DFT results

Formula	Symmetry	Functional	Remark	Formation energy referenced to the P31c phases of Ge3N4 and Si3N4 [meV atom⁻¹]
Si3Ge9N16	P1, no. 1	PW91	doubtful: it includes the strain energy of another functional's geometry	1.200
Si9Ge3N16	P1, no. 1	DFT (PBE)	doubtful: it includes the strain energy of another functional's geometry	5.469